Simulation summary

Mg5Zn in Cm, monoclinic by DFT-r2SCAN → stiffness coefficient c11 69.2 GPa, stiffness coefficient c12 28.9 GPa, stiffness coefficient c13 30.6 GPa, stiffness coefficient c22 59.1 GPa, stiffness coefficient c23 39.8 GPa, stiffness coefficient c33 60.6 GPa
Sr2IrPd3As4 in P-4m2, tetragonal by DFT-r2SCAN → density of states at the Fermi level with spin-orbit coupling 0.57 per eV per atom
Li4FeTaO6 in C2, monoclinic by r²SCAN+U → conduction-band effective mass 23.00 m₀
KAuNpS3 in Cmcm, orthorhombic by r²SCAN+rVV10 → theoretical band gap 0.93 eV